Computed values

ZrNbTi2Si4 (space group Pmmm, no. 47) by PET-OMat-S (machine-learned potential) -> lowest optical phonon frequency at Γ (imaginary shown as negative) -88.80 cm^-1